Calculated properties

orthorhombic ordered Ta1.5Nb1.5CN2 (space group Pmm2, no. 25), m/n superlattice, m = 1, n = 1 by PET-OMat-S (machine-learned potential) => bulk modulus 310 GPa
C (carbon), two-dimensional structure by HSE03 (remark: doubtful) => WF 4.29 eV
monoclinic CeYCu2Zn2P4 (space group Pc, no. 7), m/n superlattice, m = 2, n = 2 by PBE => volume 18.3 Å^3/atom
Hf2Zr2CN3 (space group C2/m), 2 + 2 superlattice by PBEsol => volume 11.8 Å^3/atom
orthorhombic Mg3AsP (space group Cmme, no. 67), m/n superlattice, m = 1, n = 1 by PBEsol => direction-averaged hole mass mh (harmonic mean) 0.469 m0, G_Hill 35.90 GPa, aggregate Young's modulus Y (VRH) 88.56 GPa, maximum phonon frequency at Γ (simulation cell) 370.4 cm^-1
MoTe2, sheet by HSE06@PBE => calculated energy band gap 1.66 eV
trigonal HfSSe (space group P3m1, no. 156) by PBE+D3(BJ) => formation enthalpy -1.52 eV/atom
monoclinic PdRuCo8 (space group P2/m, no. 10), m/n superlattice, m = 1, n = 1 by r²SCAN => near-Fermi-level density of states (DOS, window half-width ≈ 0.4 eV) 0.842 states/eV per atom, electron spin polarization in an energy window around EF -57.08 %, maximum atom-resolved spin moment 2.034 Bohr magnetons
HgSiN2 (space group P3m1) by PBEsol => volume 12.3 Å^3/atom
trigonal ordered Hf0.5Zr0.5WN2 (space group P-3m1, no. 164), m/n superlattice, m = 2, n = 2 by SevenNet-0 (machine-learned potential) => formation enthalpy -0.85 eV/atom
Sb2SeTe2, sheet by PBE+D3 => calculated direct band gap 0.979 eV
TiSe2 (titanium diselenide), two-dimensional structure, double layer, interlayer rotation 180°, Se over a subsurface Se site by LDA (remark: doubtful) => WF 5.59 eV
CeHfO4 (space group P4/mmm), 1 + 1 superlattice by MACE-MPA-0+D3(BJ) (machine-learned potential) => bulk modulus 222 GPa
PtPdTe4 (space group P2/m) by PET-MAD-S 1.6 (machine-learned potential) => bulk modulus 39 GPa
monoclinic Cu4CoNiSn2 (space group C2/m, no. 12), m/n superlattice, m = 2, n = 2 by SevenNet-0 (machine-learned potential) => G_Hill 29.58 GPa, aggregate Young's modulus Y (VRH) 82.54 GPa
CoNiTe4 (space group P-3m1), 1 + 1 superlattice by PBEsol => volume 21.7 Å^3/atom
Hf4Pt2AlGa (space group Pmmm), 1 + 1 superlattice by MACE-MPA-0 (machine-learned potential) => volume 18.3 Å^3/atom
MgI2 (magnesium iodide), two-dimensional structure, 2L, θ = 0°, I aligned over a deeper I atom by r²SCAN+D3(BJ) => ionisation energy 6.66 eV
SiSSe, two-dimensional structure, 2L, parallel orientation, Se eclipsing Se by PBE+D3(BJ) (remark: doubtful) => electron affinity 5.43 eV
cubic BaTiO3 (space group Pm-3m) by revPBE (remark: doubtful) => direction-averaged hole mass mh (harmonic mean) 1.143 m0
tetragonal ordered BaZr0.5Ti0.5O3 (space group P4/mmm, no. 123), m/n superlattice, m = 1, n = 1 by PBE+U (remark: doubtful) => electron band mass 0.74 m0
monoclinic AgCuNiSn (space group Pm, no. 6), m/n superlattice, m = 2, n = 2 by PBE => near-Fermi-level density of states (DOS, window half-width ≈ 0.4 eV) 0.441 states/eV per atom
PbSb2Te4, two-dimensional structure, bilayer, 180° twist, Te on top of Sb by rev-vdW-DF2 (remark: doubtful) => ionisation energy 5.00 eV
tetragonal IrPd (space group P4/mmm, no. 123), m/n superlattice, m = 1, n = 1 by PBEsol => bulk modulus 295 GPa
Cd2PCl, two-dimensional structure, 2L, parallel orientation, Cd eclipsing Cd by HSE06 (remark: doubtful) => ionisation energy 4.85 eV
orthorhombic La6LuSc (space group Pmm2, no. 25), m/n superlattice, m = 2, n = 2 by MACE-MPA-0 (machine-learned potential) => volume 34.4 Å^3/atom
PbI2 (lead iodide), two-dimensional structure, double layer, interlayer rotation 180°, I over a subsurface I site by HSE03 => ionisation energy 6.66 eV
tetragonal Mn2Fe2CoNi (space group P4mm, no. 99), m/n superlattice, m = 1, n = 1 by PBEsol => total magnetic moment per atom 1.77 μ_B/atom
NbSe2 (niobium diselenide), two-dimensional structure, 2L, parallel orientation, Se eclipsing Se by LDA => near-Fermi-level density of states (DOS, window half-width ≈ 0.2 eV) 0.876 states/eV per atom, bilayer E_bind per unit area 0.158 J/m^2
orthorhombic Au2CuIn (space group Pmmm, no. 47) by LDA => near-Fermi-level density of states (DOS, window half-width ≈ 0.4 eV) 0.296 states/eV per atom
rhombohedral ordered Hg0.5Zn0.5Te0.25S0.25Se0.5 (space group R3m, no. 160), m/n superlattice, m = 1, n = 1 by PBEsol => formation enthalpy -0.35 eV/atom
rhombohedral ordered AlP0.5As0.5 (space group R3m, no. 160) by LDA => electron band mass 0.31 m0